DFT results

r2SCAN meta-GGA gives cubic VCo2Cu (Fm-3m) a magnetization M of 0.00 μ_B/atom.
DFT (PBE) gives hexagonal CaAuSb (P63mc) a magnetization M of 0.00 μ_B/atom.
r²SCAN+rVV10 gives orthorhombic BaZrTe3 (Cmcm) a magnetization M of 0.00 μ_B/atom.
HSE06 hybrid DFT predicts that FeRuO4 (P21/c) has a magnetization M of 0.00 μ_B/atom.
r2SCAN meta-GGA gives monoclinic Li4Ni3AlO8 (C2/m) a magnetization M of 0.19 μ_B/atom.
HSE06 hybrid DFT gives orthorhombic NaBiHf2O6 (Amm2) a magnetization M of 0.00 μ_B/atom.
DFT-LDA gives Ba2Hg3O4I2 (C2/m) a magnetization M of 0.00 μ_B/atom.
DFT (PBE) predicts that rhombohedral CoPtF6 (R-3) has a magnetization M of 0.38 μ_B/atom.
r²SCAN+U+rVV10 gives rhombohedral Rb3Mo2Br9 (R3m) a magnetization M of 0.00 μ_B/atom.
r²SCAN+rVV10 predicts that trigonal Rb2PdC2 (P-3m1) has a magnetization M of 0.00 μ_B/atom.
r²SCAN+U predicts that hexagonal Tl3VBr5 (P63/mcm) has a magnetization M of 0.00 μ_B/atom.
r2SCAN meta-GGA predicts that hexagonal Rb2Nb3Tc3Te6 (P-6) has a magnetization M of 0.00 μ_B/atom.
r²SCAN+rVV10 gives tetragonal UAsN (I4/mmm) a magnetization M of 0.00 μ_B/atom.
r2SCAN meta-GGA gives monoclinic Cs2RuH5 (C2/m) a magnetization M of 0.00 μ_B/atom.
r2SCAN meta-GGA predicts that tetragonal Rb3HgF5 (P4/mmm) has a magnetization M of 0.00 μ_B/atom.
PBE0 predicts that rhombohedral magnesium hafnate (MgHfO3) (R-3) has a magnetization M of 0.00 μ_B/atom.
r²SCAN+rVV10 gives orthorhombic ordered InSb0.25As0.75 (Pmn21) a magnetization M of 0.00 μ_B/atom.
vdW-DF-cx gives monoclinic ordered Zr0.5Ti0.5S3 (Pm) a magnetization M of 0.00 μ_B/atom.
r2SCAN meta-GGA predicts that rhombohedral Ni3Fe2Te2O12 (R3) has a magnetization M of 0.00 μ_B/atom.
DFT (PBE) predicts that orthorhombic IrPSe (Pca21) has a magnetization M of 0.00 μ_B/atom.
r2SCAN meta-GGA gives monoclinic SrY2TiO6 (P21) a magnetization M of 0.00 μ_B/atom.
LAK gives tetragonal Na2Be4SiP2 (I4/mmm) a magnetization M of 0.00 μ_B/atom.
DFT (PBEsol) predicts that tetragonal MnPtO4 (I41md) has a magnetization M of 0.00 μ_B/atom.
r2SCAN meta-GGA gives hexagonal bismuth phosphate (P3121) a magnetization M of 0.00 μ_B/atom.